Calculated properties

Q: What does PBEsol on r2SCAN+rVV10 geometries give for TiO2 in the rutile structure with Ba on 1 of the Ti sites and H on 2 of the interstitial sites in 8 formula units (lowest arrangement found, stress-free, space group Cm, the ideal rutile cell's axes a ≤ b) (remark: not checked against measurements; the rutile cell is partly reconstructed)?
A: The mean Born effective charge of Ti along a is 5.16 e, the mean Born effective charge of Ti along b is 5.50 e, the mean Born effective charge of Ti along c is 5.96 e, the mean Born effective charge of Ba along a is 2.64 e, the mean Born effective charge of Ba along b is 2.98 e and the mean Born effective charge of Ba along c is 3.02 e.

Task: estimate the PBEsol on r2SCAN+rVV10 geometries result for rutile TiO2–ZrO2 with (110) superlattice ordering (1 and 3 cation planes in turn, stress-free, space group Pm, the ideal rutile cell's axes a ≤ b) (remark: not checked against measurements).
Answer: mean Born effective charge of Ti along a 5.05 e, mean Born effective charge of Ti along b 5.05 e, mean Born effective charge of Ti along c 5.66 e, mean Born effective charge of Zr along a 5.71 e, mean Born effective charge of Zr along b 5.71 e and mean Born effective charge of Zr along c 6.47 e

Q: What does PBEsol on r2SCAN+rVV10 geometries give for anatase TiO2 with 1 Ti replaced by Hf in a supercell of 8 formula units ((001) film at -2% biaxial strain, space group P-4, the ideal anatase cell's axes a ≤ b) (remark: not checked against measurements)?
A: The mean Born effective charge of Ti along a is 6.46 e, the mean Born effective charge of Ti along b is 6.46 e, the mean Born effective charge of Ti along c is 5.39 e, the mean Born effective charge of Hf along a is 5.76 e, the mean Born effective charge of Hf along b is 5.76 e and the mean Born effective charge of Hf along c is 5.64 e.

Q: What does PBEsol on r2SCAN+rVV10 geometries give for a rutile cell of 8 TiO2 formula units in which 1 Y and 1 Sb occupy Ti sites (lowest arrangement found, stress-free, space group C2/m, the ideal rutile cell's axes a ≤ b) (remark: not checked against measurements)?
A: The mean Born effective charge of Ti along a is 5.60 e, the mean Born effective charge of Ti along b is 5.60 e, the mean Born effective charge of Ti along c is 6.46 e, the mean Born effective charge of Sb along a is 5.42 e, the mean Born effective charge of Sb along b is 5.42 e and the mean Born effective charge of Sb along c is 5.38 e.

Q: What does PBEsol on r2SCAN+rVV10 geometries give for perovskite SrTiO3 with 3 Ba for Sr in 4 formula units (lowest arrangement found, (001) film at +3% biaxial strain, space group Pmm2, pseudocubic axes a ≤ b) (remark: not checked against measurements; for one orientation of the dopants)?
A: The mean Born effective charge of Ti along a is 5.37 e, the mean Born effective charge of Ti along b is 5.37 e, the mean Born effective charge of Ti along c is 6.79 e, the mean Born effective charge of O along a is -2.72 e, the mean Born effective charge of O along b is -2.72 e and the mean Born effective charge of O along c is -3.15 e.

Q: What does PBEsol on r2SCAN+rVV10 geometries give for perovskite CaTiO3 with 6 Ti replaced by Sn in a supercell of 8 formula units (one quasi-random cell, stress-free, space group P21, pseudocubic axes a ≤ b ≤ c) (remark: not checked against measurements)?
A: The mean Born effective charge of Ti along a is 5.99 e, the mean Born effective charge of Ti along b is 5.60 e, the mean Born effective charge of Ti along c is 5.47 e, the mean Born effective charge of O along a is -2.34 e, the mean Born effective charge of O along b is -2.41 e and the mean Born effective charge of O along c is -2.39 e.

Q: What does PBEsol on r2SCAN+rVV10 geometries give for rutile TiO2 with 1 Al for Ti and 1 Ta for Ti in 8 formula units (lowest arrangement found, (001) film at +2% biaxial strain, space group Cm, the ideal rutile cell's axes a ≤ b) (remark: not checked against measurements)?
A: The mean Born effective charge of Ti along a is 5.59 e, the mean Born effective charge of Ti along b is 5.59 e, the mean Born effective charge of Ti along c is 6.91 e, the mean Born effective charge of Al along a is 3.57 e, the mean Born effective charge of Al along b is 3.57 e and the mean Born effective charge of Al along c is 4.26 e.

Task: estimate the PBEsol on r2SCAN+rVV10 geometries result for anatase TiO2 with 1 Be for Ti and 2 interstitial H in 16 formula units (lowest arrangement found, stress-free, space group P1, the ideal anatase cell's axes a ≤ b) (remark: not checked against measurements).
Answer: mean Born effective charge of Ti along a 6.36 e, mean Born effective charge of Ti along b 6.45 e, mean Born effective charge of Ti along c 5.51 e, mean Born effective charge of Be along a 2.36 e, mean Born effective charge of Be along b 2.07 e and mean Born effective charge of Be along c 2.31 e

Task: estimate the PBEsol on r2SCAN+rVV10 geometries result for TiO2 anatase ((100) film at +3% biaxial strain, space group Imma, the ideal anatase cell's axes) (remark: not checked against measurements).
Answer: mean Born effective charge of Ti along a 6.83 e, mean Born effective charge of Ti along b 6.10 e, mean Born effective charge of Ti along c 5.63 e, mean Born effective charge of O along a -3.41 e, mean Born effective charge of O along b -3.05 e and mean Born effective charge of O along c -2.81 e

Task: estimate the PBEsol on r2SCAN+rVV10 geometries result for an anatase TiO2 supercell of 8 formula units with 2 Ti replaced by Y and 2 Li added interstitially (lowest arrangement found, stress-free, space group P-1, the ideal anatase cell's axes a ≤ b) (remark: not checked against measurements; the anatase cell is partly reconstructed).
Answer: mean Born effective charge of Ti along a 6.47 e, mean Born effective charge of Ti along b 5.70 e, mean Born effective charge of Ti along c 5.33 e, mean Born effective charge of Y along a 4.06 e, mean Born effective charge of Y along b 4.25 e and mean Born effective charge of Y along c 3.90 e

Task: estimate the PBEsol on r2SCAN+rVV10 geometries result for rutile TiO2–HfO2 with (101) superlattice ordering (2 and 1 cation planes in turn, stress-free, space group P21/c, the ideal rutile cell's axes) (remark: not checked against measurements; the rutile cell can't hold a distortion that may lower it).
Answer: mean Born effective charge of Ti along a 6.00 e, mean Born effective charge of Ti along b 6.22 e, mean Born effective charge of Ti along c 6.79 e, mean Born effective charge of Hf along a 5.44 e, mean Born effective charge of Hf along b 5.47 e and mean Born effective charge of Hf along c 7.48 e

Q: What does PBEsol on r2SCAN+rVV10 geometries give for rutile TiO2–SiO2 with (100) superlattice ordering (1 and 1 cation planes in turn, stress-free, space group Cmmm, the ideal rutile cell's axes) (remark: not checked against measurements)?
A: The mean Born effective charge of Ti along a is 4.50 e, the mean Born effective charge of Ti along b is 4.50 e, the mean Born effective charge of Ti along c is 7.55 e, the mean Born effective charge of Si along a is 5.09 e, the mean Born effective charge of Si along b is 5.09 e and the mean Born effective charge of Si along c is 4.19 e.

Q: What does PBEsol on r2SCAN+rVV10 geometries give for perovskite SrTiO3 with 1 Sr replaced by Ca in a supercell of 8 formula units (stress-free, space group P1, pseudocubic axes a ≤ b ≤ c) (remark: not checked against measurements)?
A: The mean Born effective charge of Ti along a is 7.06 e, the mean Born effective charge of Ti along b is 7.05 e, the mean Born effective charge of Ti along c is 7.23 e, the mean Born effective charge of O along a is -3.19 e, the mean Born effective charge of O along b is -3.19 e and the mean Born effective charge of O along c is -3.27 e.

Task: estimate the PBEsol on r2SCAN+rVV10 geometries result for rutile TiO2–SnO2 with (100) superlattice ordering (2 and 1 cation planes in turn, stress-free, space group Pnn2, the ideal rutile cell's axes) (remark: not checked against measurements; the rutile cell can't hold a distortion that may lower it).
Answer: mean Born effective charge of Ti along a 5.25 e, mean Born effective charge of Ti along b 5.69 e, mean Born effective charge of Ti along c 7.36 e, mean Born effective charge of Sn along a 5.52 e, mean Born effective charge of Sn along b 4.98 e and mean Born effective charge of Sn along c 4.35 e

Task: estimate the PBEsol on r2SCAN+rVV10 geometries result for perovskite SrTiO3 with 1 Ti replaced by Hf in a supercell of 4 formula units ((111) film at 0% biaxial strain, space group P1, pseudocubic axes a ≤ b ≤ c) (remark: not checked against measurements; for one orientation of the dopants).
Answer: mean Born effective charge of Ti along a 6.67 e, mean Born effective charge of Ti along b 6.68 e, mean Born effective charge of Ti along c 6.32 e, mean Born effective charge of O along a -3.04 e, mean Born effective charge of O along b -3.04 e and mean Born effective charge of O along c -2.99 e

Task: estimate the PBEsol on r2SCAN+rVV10 geometries result for TiO2 in the rutile structure with Al on 2 of the Ti sites and Li on 2 of the interstitial sites in 8 formula units (lowest arrangement found, stress-free, space group C2, the ideal rutile cell's axes a ≤ b) (remark: not checked against measurements).
Answer: mean Born effective charge of Ti along a 4.88 e, mean Born effective charge of Ti along b 5.08 e, mean Born effective charge of Ti along c 6.37 e, mean Born effective charge of Al along a 3.34 e, mean Born effective charge of Al along b 3.52 e and mean Born effective charge of Al along c 3.88 e

Task: estimate the PBEsol on r2SCAN+rVV10 geometries result for anatase TiO2 with 2 Ga for Ti and 1 Mo for Ti in 16 formula units (lowest arrangement found, stress-free, space group P-4m2, the ideal anatase cell's axes a ≤ b) (remark: not checked against measurements).
Answer: mean Born effective charge of Ti along a 6.40 e, mean Born effective charge of Ti along b 6.40 e, mean Born effective charge of Ti along c 5.54 e, mean Born effective charge of Ga along a 4.20 e, mean Born effective charge of Ga along b 4.20 e and mean Born effective charge of Ga along c 3.77 e

Task: estimate the PBEsol on r2SCAN+rVV10 geometries result for an anatase TiO2 supercell of 8 formula units with 1 Ti replaced by Pb and 2 H added interstitially (lowest arrangement found, stress-free, space group P2, the ideal anatase cell's axes a ≤ b) (remark: not checked against measurements).
Answer: mean Born effective charge of Ti along a 6.11 e, mean Born effective charge of Ti along b 6.11 e, mean Born effective charge of Ti along c 5.59 e, mean Born effective charge of Pb along a 3.11 e, mean Born effective charge of Pb along b 3.11 e and mean Born effective charge of Pb along c 3.60 e

Q: What does PBEsol on r2SCAN+rVV10 geometries give for anatase-type TiO2 with Ti-site co-doping by 2 Sc and 2 Ta per 8 formula units (lowest arrangement found, stress-free, space group P-1, the ideal anatase cell's axes a ≤ b) (remark: not checked against measurements)?
A: The mean Born effective charge of Ti along a is 6.34 e, the mean Born effective charge of Ti along b is 6.56 e, the mean Born effective charge of Ti along c is 5.06 e, the mean Born effective charge of Sc along a is 4.59 e, the mean Born effective charge of Sc along b is 4.33 e and the mean Born effective charge of Sc along c is 4.32 e.

Q: What does PBEsol on r2SCAN+rVV10 geometries give for anatase TiO2 with 1 Ti replaced by Si in a supercell of 8 formula units ((001) film at +2% biaxial strain, space group P-42m, the ideal anatase cell's axes a ≤ b) (remark: not checked against measurements)?
A: The mean Born effective charge of Ti along a is 6.21 e, the mean Born effective charge of Ti along b is 6.21 e, the mean Born effective charge of Ti along c is 5.71 e, the mean Born effective charge of Si along a is 4.93 e, the mean Born effective charge of Si along b is 4.93 e and the mean Born effective charge of Si along c is 4.33 e.

Q: What does PBEsol on r2SCAN+rVV10 geometries give for perovskite CaTiO3:Y,Al (4 Y_Ca + 4 Al_Ti per 8 f.u.) (one quasi-random cell, stress-free, space group P1, pseudocubic axes a ≤ b ≤ c) (remark: not checked against measurements)?
A: The mean Born effective charge of Ti along a is 5.96 e, the mean Born effective charge of Ti along b is 5.90 e, the mean Born effective charge of Ti along c is 5.73 e, the mean Born effective charge of Al along a is 3.35 e, the mean Born effective charge of Al along b is 3.36 e and the mean Born effective charge of Al along c is 3.38 e.

Task: estimate the PBEsol on r2SCAN+rVV10 geometries result for perovskite SrTiO3:Zn,La (1 Zn_Ti + 2 La_Sr per 4 f.u.) (lowest arrangement found, stress-free, space group P1, pseudocubic axes a ≤ b ≤ c) (remark: not checked against measurements).
Answer: mean Born effective charge of Ti along a 6.24 e, mean Born effective charge of Ti along b 6.01 e, mean Born effective charge of Ti along c 6.02 e, mean Born effective charge of Zn along a 2.74 e, mean Born effective charge of Zn along b 2.78 e and mean Born effective charge of Zn along c 2.86 e

Task: estimate the PBEsol on r2SCAN+rVV10 geometries result for anatase TiO2 with 1 Ti replaced by Zr in a supercell of 8 formula units ((001) film at +2% biaxial strain, space group P2, the ideal anatase cell's axes a ≤ b) (remark: not checked against measurements).
Answer: mean Born effective charge of Ti along a 6.22 e, mean Born effective charge of Ti along b 6.22 e, mean Born effective charge of Ti along c 5.66 e, mean Born effective charge of Zr along a 5.93 e, mean Born effective charge of Zr along b 5.93 e and mean Born effective charge of Zr along c 5.93 e

Task: estimate the PBEsol on r2SCAN+rVV10 geometries result for TiO2 (rutile) ((001) film strained 25% of the way to the lattice of SnO2, space group I212121, the ideal rutile cell's axes a ≤ b) (remark: not checked against measurements; its symmetry isn't settled).
Answer: mean Born effective charge of Ti along a 6.10 e, mean Born effective charge of Ti along b 6.10 e, mean Born effective charge of Ti along c 7.65 e, mean Born effective charge of O along a -3.05 e, mean Born effective charge of O along b -3.05 e and mean Born effective charge of O along c -3.83 e

Task: estimate the PBEsol on r2SCAN+rVV10 geometries result for anatase TiO2 with 5 Hf for Ti in 8 formula units (one quasi-random cell, stress-free, space group P2, the ideal anatase cell's axes a ≤ b) (remark: not checked against measurements).
Answer: mean Born effective charge of Ti along a 5.77 e, mean Born effective charge of Ti along b 5.77 e, mean Born effective charge of Ti along c 5.12 e, mean Born effective charge of Hf along a 5.66 e, mean Born effective charge of Hf along b 5.66 e and mean Born effective charge of Hf along c 5.18 e

Task: estimate the PBEsol on r2SCAN+rVV10 geometries result for a rutile TiO2 supercell (8 formula units) with 4 Ge substituting for Ti (one quasi-random cell, stress-free, space group Cm, the ideal rutile cell's axes a ≤ b) (remark: not checked against measurements).
Answer: mean Born effective charge of Ti along a 5.64 e, mean Born effective charge of Ti along b 5.64 e, mean Born effective charge of Ti along c 6.91 e, mean Born effective charge of Ge along a 4.60 e, mean Born effective charge of Ge along b 4.60 e and mean Born effective charge of Ge along c 4.90 e

Task: estimate the PBEsol on r2SCAN+rVV10 geometries result for a (110) superlattice composed of the perovskites SrTiO3 and BaTiO3 (2 and 2 cation planes in turn, stress-free, space group Pc, pseudocubic axes a ≤ b) (remark: not checked against measurements).
Answer: mean Born effective charge of Ti along a 6.60 e, mean Born effective charge of Ti along b 6.60 e, mean Born effective charge of Ti along c 6.80 e, mean Born effective charge of O along a -3.09 e, mean Born effective charge of O along b -3.09 e and mean Born effective charge of O along c -3.16 e

Q: What does PBEsol on r2SCAN+rVV10 geometries give for La-doped rutile TiO2 with 2 La replacing Ti and 1 O vacancy per 8 formula units (lowest arrangement found, (101) film clamped to the lattice of MoO2, space group P1, the ideal rutile cell's axes) (remark: not checked against measurements; the rutile cell is probably only metastable; the rutile cell is partly reconstructed; for one orientation of the dopants)?
A: The mean Born effective charge of Ti along a is 4.71 e, the mean Born effective charge of Ti along b is 4.74 e, the mean Born effective charge of Ti along c is 5.36 e, the mean Born effective charge of La along a is 4.35 e, the mean Born effective charge of La along b is 4.35 e and the mean Born effective charge of La along c is 4.74 e.

Q: What does DFT-PBEsol give for an anatase cell of 8 TiO2 units in which lead replaces 2 of the titanium atoms and 2 oxygen atoms are missing (lowest arrangement found, stress-free, space group P-1, the ideal anatase cell's axes a ≤ b) (remark: not checked against measurements; the anatase cell is probably only metastable)?
A: The mean Born effective charge of Ti along a is 5.19 e, the mean Born effective charge of Ti along b is 4.75 e, the mean Born effective charge of Ti along c is 5.51 e, the mean Born effective charge of Pb along a is 3.51 e, the mean Born effective charge of Pb along b is 3.00 e and the mean Born effective charge of Pb along c is 3.53 e.

Q: What does PBEsol on r2SCAN+rVV10 geometries give for perovskite SrTiO3 with 3 Sr replaced by Ba in a supercell of 8 formula units (one quasi-random cell, stress-free, space group Cm, pseudocubic axes a ≤ b ≤ c) (remark: not checked against measurements)?
A: The mean Born effective charge of Ti along a is 6.84 e, the mean Born effective charge of Ti along b is 6.81 e, the mean Born effective charge of Ti along c is 6.81 e, the mean Born effective charge of O along a is -3.16 e, the mean Born effective charge of O along b is -3.15 e and the mean Born effective charge of O along c is -3.15 e.

Q: What does PBEsol on r2SCAN+rVV10 geometries give for anatase TiO2 with 2 Te for Ti in 8 formula units (one quasi-random cell, stress-free, space group P-1, the ideal anatase cell's axes a ≤ b) (remark: not checked against measurements)?
A: The mean Born effective charge of Ti along a is 5.64 e, the mean Born effective charge of Ti along b is 5.93 e, the mean Born effective charge of Ti along c is 5.44 e, the mean Born effective charge of Te along a is 4.06 e, the mean Born effective charge of Te along b is 5.17 e and the mean Born effective charge of Te along c is 6.92 e.

Q: What does PBEsol on r2SCAN+rVV10 geometries give for TiO2 (rutile) ((001) film strained 50% of the way to the lattice of MoO2, space group I-4, the ideal rutile cell's axes a ≤ b) (remark: not checked against measurements)?
A: The mean Born effective charge of Ti along a is 5.57 e, the mean Born effective charge of Ti along b is 5.57 e, the mean Born effective charge of Ti along c is 7.51 e, the mean Born effective charge of O along a is -2.79 e, the mean Born effective charge of O along b is -2.79 e and the mean Born effective charge of O along c is -3.75 e.